Simulation summary

We ran r2SCAN with semicore states on an O atom (bonded to 1 Ga and 2 Zn at 1.76 to 1.97 Å) in amorphous InGaZnO4 of low density (5.53 g/cm³) (defect-free, quenched sample 7) (remark: such values missed their lab check; a learned potential made the glass; the sign means little, as η is near 1) and found that its ¹⁷O C_Q is 5.06 MHz.